Compound	Symmetry	lab value	Theory	Bulk modulus [GPa]
AgCd2AlS4	I-42m	-	r2SCAN+rVV10	67
MgZn7O8	Cm	-	r²SCAN	146
InCd2AgS4	Pmn21, #31	-	r2SCAN+rVV10	62
galena (PbS)	-	bulk modulus = 59.33 GPa (rock salt, single crystal, from stiffness constants)	r²SCAN	58